Calculated properties

We ran DFT (r2SCAN) on Fe4As4SbP3 (Cm) and found that its hole effective mass mh* harmonically averaged over directions is 1.958 mₑ and its ΔH_mix relative to FeAsP (P2/m) and FeAsSb (P2/m) is -5.416 meV atom⁻¹.

When ordered SnS0.5Se1.5 (P2/m, no. 10) is calculated with vdW-DF-C09 (remark: doubtful), the hole effective mass mh* harmonically averaged over directions is 0.856 mₑ.

When a freestanding sheet of PbZnSeTe (P3m1, no. 156) (3 monolayers) is calculated with r2SCAN+D3(BJ), the hole effective mass mh* harmonically averaged over directions is 0.862 mₑ.

We ran GLLB-SC on a freestanding sheet of zirconium tin sulfide ZrSn2S6 (P-31m, no. 162) (1 layer thick) and found that its hole effective mass mh* harmonically averaged over directions is 0.544 mₑ.

We ran r2SCAN+rVV10 on the thorium lead bromide ThPbBr6 (P-31c, no. 163) and found that its hole effective mass mh* harmonically averaged over directions is 0.633 mₑ.

We ran TASK on Te2Se (P63mc, no. 186) (remark: doubtful) and found that its hole effective mass mh* harmonically averaged over directions is 0.312 mₑ.

We ran HISS on the strontium lead tin oxide Sr2PbSnO6 (P21/c, no. 14) (remark: doubtful) and found that its hole effective mass mh* harmonically averaged over directions is 0.810 mₑ.

When Zn5CdS5Se (P2, no. 3) is calculated with DFT-PBEsol, the hole effective mass mh* harmonically averaged over directions is 0.326 mₑ, the G_Hill is 29.84 GPa, the polycrystalline Young's modulus (Hill) is 78.77 GPa, the highest phonon frequency at q = 0 for the cell used in the calculation is 322.3 cm-1, the ΔH_mix relative to Zn6S5Se (C222) and Cd6S5Se (C222) is 8.512 meV atom⁻¹ and the Poisson's ratio (Voigt–Reuss–Hill average) is 0.320.

When the copper cadmium gallium sulfide CuCdGaS3 (Cm, no. 8) is calculated with DFT-PBEsol (remark: doubtful: the gap is so narrow that the bands may be inverted), the hole effective mass mh* harmonically averaged over directions is 0.196 mₑ.

We ran DFT (r2SCAN) on the sodium silver aluminum selenide NaAgAl2Se4 (I-4, no. 82) and found that its hole effective mass mh* harmonically averaged over directions is 1.536 mₑ, its G_Hill is 13.40 GPa, its polycrystalline Young's modulus (Hill) is 36.67 GPa, its highest phonon frequency at q = 0 for the cell used in the calculation is 370.0 cm-1, its Poisson's ratio (Voigt–Reuss–Hill average) is 0.368 and its polycrystalline longitudinal sound velocity is 3.972 km s⁻¹.

We ran DFT (r2SCAN) on Rb2TaSBr5 (I4mm, no. 107) (remark: doubtful) and found that its hole effective mass mh* harmonically averaged over directions is 1.301 mₑ.

When BaCaScTaO6 (F-43m, no. 216) is calculated with DFT-PBEsol, the hole effective mass mh* harmonically averaged over directions is 1.280 mₑ and the highest phonon frequency at q = 0 for the cell used in the calculation is 856.3 cm-1.

When BaSr2Si3O9 (R3m, no. 160) is calculated with DFT-PBEsol (remark: doubtful: two programs disagree under PBEsol), the hole effective mass mh* harmonically averaged over directions is 1.508 mₑ.

When ordered Mg0.4Zn0.6S0.8Se0.2 (I-4m2, no. 119) is calculated with PBEsol+D3(BJ) (remark: doubtful), the hole effective mass mh* harmonically averaged over directions is 0.464 mₑ.

When ordered Cu2ZnSi0.5Ge0.5S4 (C2, no. 5) is calculated with DFT-PBEsol, the hole effective mass mh* harmonically averaged over directions is 0.537 mₑ and the ΔH_mix relative to Cu2ZnGeS4 (I-4) and Cu2ZnSiS4 (I-4) is 1.348 meV atom⁻¹.

We ran DFT-PBEsol on ordered Hf0.25Zr0.75O2 (Pm, no. 6) and found that its hole effective mass mh* harmonically averaged over directions is 1.078 mₑ, its median energy of optical excitations is 7.986 eV and its ΔH_mix relative to HfO2 (Pnma) and ZrO2 (Pnma) is 0.520 meV atom⁻¹.

We ran AM05 on Cu2CdSiS2Se2 (P1, no. 1) and found that its hole effective mass mh* harmonically averaged over directions is 0.385 mₑ.

We ran vdW-DF-cx on MgCd3Zn2S6 (P31m) and found that its hole effective mass mh* harmonically averaged over directions is 0.461 mₑ.

When HgGeSe (Pmn21) is calculated with DFT (r2SCAN) (remark: doubtful: it relaxed to a cell whose proportions differ from the given one's by over 8%), the hole effective mass mh* harmonically averaged over directions is 0.534 mₑ, the G_Hill is 4.73 GPa, the polycrystalline Young's modulus (Hill) is 13.06 GPa, the Poisson's ratio (Voigt–Reuss–Hill average) is 0.382 and the polycrystalline longitudinal sound velocity is 1.876 km s⁻¹.

We ran r2SCAN+SOC on ordered Cd0.2Zn0.8S0.4Se0.6 (R3m, no. 160) and found that its hole effective mass mh* harmonically averaged over directions is 0.308 mₑ.

We ran DFT (r2SCAN) on Rb2PdBrCl2I (Amm2, no. 38) (remark: doubtful) and found that its hole effective mass mh* harmonically averaged over directions is 1.973 mₑ.

When Mg2GeSiO6 (Cc) is calculated with DFT-PBEsol, the hole effective mass mh* harmonically averaged over directions is 2.312 mₑ.

We ran hybrid DFT (HSE06) on Al2SeSTe (Cc, no. 9) (remark: doubtful) and found that its hole effective mass mh* harmonically averaged over directions is 1.673 mₑ.

We ran WC on Na2LiBa3SbBi2 (Amm2, no. 38) and found that its hole effective mass mh* harmonically averaged over directions is 0.158 mₑ and its ΔH_mix relative to Na3Ba3SbBi2 (P-62m) and Li3Ba3SbBi2 (P-62m) is -1.424 meV atom⁻¹.

When the lead fluoride PbF3 (I4/mmm, no. 139) is calculated with DFT-PBEsol (remark: doubtful), the hole effective mass mh* harmonically averaged over directions is 0.872 mₑ.

When ordered SnCd0.75Hg0.25Se2 (R3m, no. 160) is calculated with DFT (LDA), the hole effective mass mh* harmonically averaged over directions is 0.546 mₑ.

When NaLi2Ba3SbBi2 (Amm2, no. 38) is calculated with hybrid DFT (HSE06), the hole effective mass mh* harmonically averaged over directions is 0.220 mₑ and the ΔH_mix relative to Na3Ba3SbBi2 (P-62m) and Li3Ba3SbBi2 (P-62m) is -0.707 meV atom⁻¹.

When SiS2 (P21/c) is calculated with DFT (r2SCAN), the hole effective mass mh* harmonically averaged over directions is 1.510 mₑ.

When ordered Zr0.6Ti0.4S2 (C2/m, no. 12) is calculated with DFT (LDA) (remark: doubtful: the gap is so narrow that the bands may be inverted), the hole effective mass mh* harmonically averaged over directions is 0.644 mₑ.

We ran MGGAC on ordered In0.2Al0.4Ga0.4Sb (Imm2, no. 44) and found that its hole effective mass mh* harmonically averaged over directions is 0.224 mₑ and its median energy of optical excitations is 4.177 eV.

We ran rev-vdW-DF2 on ordered Ge2ZnO2Br1.5Cl0.5 (P1, no. 1) (remark: doubtful) and found that its hole effective mass mh* harmonically averaged over directions is 1.262 mₑ.

When ordered GaP0.2As0.4Sb0.4 (I-4m2, no. 119) is calculated with DFT (r2SCAN), the hole effective mass mh* harmonically averaged over directions is 0.094 mₑ.